With r²SCAN, we obtain for Ti2Cr2C3 (space group C2/m) (no spin) a density of 5.36 g/cm³ and a states at Fermi level of 0.694 per eV per atom.

Calculations on Ca2VO4 (space group I4/mmm, #139) with r²SCAN yield a density of 3.92 g/cm³, an energy above competing phases of 17 meV/atom, a cohesive energy of 5.94 eV/atom and a states at Fermi level of 0.24 per eV per atom.